HSE06 ΔSCF on r²SCAN+rVV10 geometries run on surface-hydroxylated m-HfO₂(1̄11) (2.3 OH_t and 2.3 OH_br per nm²), Br atom (bonded to Hf, and to Hf of the surface; one of 3 alike) of intact adsorbed HfBr4, adsorbate coverage of 0.76 per nm² (remark: its lab check passed, but had no case like this; at best metastable, as a reacted form is lower; a bond of the surface opens) finished: Br 3d5/2 core-electron binding energy (CEBE) from the adsorbate-free substrate's vacuum level on a scale anchored to one measured line = 73.95 eV
RPBE ΔSCF on r²SCAN+rVV10 geometries run on bare Cu(111) surface, Br atom (in Br2Sn; bonded to Sn, and to 3 Cu of the surface; one of 2 alike) of reacted SnBr4 (split into Br2Sn (on Cu) and 2 × Br (on Cu)), adsorbate coverage of 1.14 per nm² (remark: its lab check passed, but had no case like this; other products may be lower) finished: Br 3d5/2 binding energy (referenced to the Fermi level, calibrated to one measured line) = 69.00 eV
PBEsol ΔSCF on r²SCAN+rVV10 geometries run on bare (100)-oriented silicon surface with asymmetric dimers in a primitive (2×2) pattern, Br atom (in Br3Si; bonded to Si; one of 3 alike) of reacted SiBr4 (split into Br3Si (on Si) and Br (on Si)), adsorbate coverage of 0.85 per nm² (remark: its lab check passed, but had no case like this; other products may be lower) finished: Br 3d5/2 core-electron binding energy (CEBE) from the adsorbate-free substrate's vacuum level on a scale anchored to one measured line = 74.79 eV
r²SCAN ΔSCF on r²SCAN+rVV10 geometries run on Ru(0001) surface with a 1/4 ML p(2×2) oxygen adlayer in hcp hollow sites, Br atom (bonded to Hf, and to 3 Ru of the surface; one of 2 alike) of intact adsorbed HfBr4, adsorbate coverage of 0.99 per nm² (remark: its lab check passed, but had no case like this; partly dissociated, with a bond stretched by over 18%; a bond of the surface opens) finished: Br 3d5/2 binding energy (referenced to the Fermi level, calibrated to one measured line) = 69.36 eV